DFT results

Crystal & Symmetry & Functional & σ$_{abs}$/V for a small spherical nanoparticle in water at λ = 400–700 nm [μm²/μm³] & σ$_{abs}$/V for a small spherical nanoparticle in water at λ = 700–1350 nm [μm²/μm³] \\
\hline
YCu3Ga4 & P4/mmm & DFT (r2SCAN) & 15 & 4.0 \\
Ta4RuC2 & Cmcm & DFT (r2SCAN) & 12 & 4.6 \\
CaAu$_{2}$In$_{3}$ & Pmc2$_{1}$, #26 & DFT (r2SCAN) & 13 & 2.7 \\
Ti2NbSi & Cmcm & DFT (r2SCAN) & 13 & 4.6 \\